crystal  symmetry  theory  remark  result
lithium nickel tin oxide (Li2NiSnO4)  #10  r2SCAN+U  -  largest site-resolved magnetic moment 1.69 Bohr magnetons; magnetization 0.00 T; E(lowest non-FM order) − E(FM) -3 meV per magnetic atom
Bi3Cr3Fe2O16Pb4  #156  r2SCAN+U  -  largest site-resolved magnetic moment 3.74 Bohr magnetons; magnetization 0.00 T; E(lowest non-FM order) − E(FM) -37 meV per magnetic atom
A15 AuNb3  -  r2SCAN  the magnetic order is undecided  largest site-resolved magnetic moment 0.14 Bohr magnetons; magnetization 0.11 T; absolute DOS spin polarization at E_F 14 %; E(lowest non-FM order) − E(FM) 2 meV per magnetic atom
Ta5Se8  P63/mmc  r2SCAN+rVV10  -  largest site-resolved magnetic moment 0.80 Bohr magnetons; magnetization 0.06 T; absolute DOS spin polarization at E_F 53 %; E(lowest non-FM order) − E(FM) 13 meV per magnetic atom